BCl3 adsorbed on the bare (0001) facet of Co, coverage 1.19 × 10¹⁴ cm⁻², molecular state | vdW-DF2 (remark: at best metastable, as a reacted form is lower in r2SCAN+rVV10) | shortest bond from adsorbate Cl to surface Co 2.53 Å